monoclinic WMo2S6 (Cm, monoclinic), 2D sheet, 1 layer
functional: PBE
ionisation energy: 5.77 eV

monoclinic SiO2 (Cc, monoclinic), (0 1 0) surface, 8.8 Å film
functional: PBE
ionisation energy: 6.62 eV
expt.: SiO2 (amorphous): ionisation energy = 9.4 eV

monoclinic InSe (C2/m, monoclinic), 2D sheet, 1 layer
functional: HSE06@PBE
ionisation energy: 5.83 eV

trigonal CdZn2SSe2 (P3m1, trigonal), (11-20) surface, 10.1 Å film
functional: PBEsol+D3
ionisation energy: 5.74 eV